Calculated properties

At the transition-state theory on HSE06-D3(BJ)//r²SCAN+rVV10 level, the reaction O-H* + AlBr3 → O-AlBr2* + HBr (first ligand exchange) on α-cristobalite SiO2(101) with 4.9 single silanols per nm² (1.63 nm² cell) (remark: r2SCAN+rVV10 missed its lab check on barriers; a lower path may exist) shows a log10 of the rate constant of crossing the barrier in s⁻¹ (from the adsorbed state, 100 °C) of 3.4, a log10 of the rate constant of crossing the barrier in s⁻¹ (from the adsorbed state, 200 °C) of 5.2, a log10 of the rate constant of crossing the barrier in s⁻¹ (from the adsorbed state, 300 °C) of 6.4 and a log10 of the rate constant of crossing the barrier in s⁻¹ (from the adsorbed state, 400 °C) of 7.2. According to transition-state theory on RPBE//r²SCAN+rVV10, the etch step (*N)2(*NH)SiH + HF(g) + NH3(g) → (*N)(*NH)SiHF + *NH + NH3(g) (HF breaking the Si-N back bond (to *N), with NH3 as the proton's relay) on β-Si3N4(0001) with 6.0 Si-H and 6.0 NH per 100 Å² (1.50 nm² cell) (remark: r2SCAN+rVV10 missed its lab check on barriers) has a log10 of the rate constant of crossing the barrier in s⁻¹ (from the adsorbed state, 25 °C) of -9.6, a log10 of the rate constant of crossing the barrier in s⁻¹ (from the adsorbed state, 250 °C) of -0.9 and a log10 of the rate constant of crossing the barrier in s⁻¹ (from the adsorbed state, 600 °C) of 3.8. According to transition-state theory on rev-vdW-DF2//r²SCAN+rVV10, the reaction SiH3* → SiH2* + H* (decomposition of an adsorbed fragment; the group's H moves to a surface Si atom that is two bonds from its site) at the two atoms of one dimer (Si-SiH3 and Si-H) on otherwise clean Si (001)-2×1 surface with +3.0% in-plane lattice strain (2.51 nm² cell) (remark: r2SCAN+rVV10 missed its lab check on barriers; a bare dimer is flat rather than buckled in some state; a spin crossing wasn't calculated; on this stretched face a flat dimer may be lower; this method's largest rise lies between other states) has a log10 of the rate constant of crossing the barrier in s⁻¹ (from the start of the path, 400 °C) of 6.4, a log10 of the rate constant of crossing the barrier in s⁻¹ (from the start of the path, 600 °C) of 7.7, a log10 of the rate constant of crossing the barrier in s⁻¹ (from the start of the path, 800 °C) of 8.6 and a log10 of the rate constant of crossing the barrier in s⁻¹ (from the start of the path, 1000 °C) of 9.2.